First-principles data

Calculations on KSrSb [P4/nmm, tetragonal] with DFT-r2SCAN yield an electron effective mass m* of 0.26 m0.

With DFT-PBEsol, we obtain for La2Au2CuPt3 [Cm] an average DOS within approximately ±0.2 eV of the Fermi level of 0.359 states/eV per atom.

Calculations on Pb4STe3 [R-3m] (-1.5% biaxial strain in the (0001) plane) with DFT-r2SCAN yield a lattice parameter along the a axis of 4.455 Å, a unit-cell edge length c of 89.86 Å, a ρ of 8.024 g/cm³, an average nearest-neighbour interatomic distance of 3.168 Å, a shortest Te–neighbor distance in the first coordination shell of 3.231 Å and a longest Te bond length in the first coordination shell of 3.242 Å.

With evGW0@r2SCAN, we obtain for C16H2Br2F10N4 [P-1] (at 2 GPa) a theoretical electronic band gap of 4.39 eV.

With GW (G0W0@HSE06), we obtain for ZrMoWO<sub>8</sub> [Cm, monoclinic] (-0.75% [010] uniaxial strain) a theoretical electronic band gap of 5.04 eV.

Calculations on Hg<sub>2</sub>Zn<sub>3</sub>Se<sub>3</sub>Te<sub>2</sub> [Cm, monoclinic] with DFT-r2SCAN yield an electron effective mass m* of 0.05 m0.

With WC, we obtain for MgCd<sub>3</sub>Zn<sub>2</sub>Te<sub>6</sub> [P3m1, trigonal] an electron effective mass m* of 0.08 m0.

With DFT-r2SCAN, we obtain for Mn4Si7 [P-4c2] (+1.6% uniaxial strain along [001]) (remark: doubtful) a hole conductivity effective mass (directional harmonic mean) of 2.032 m0.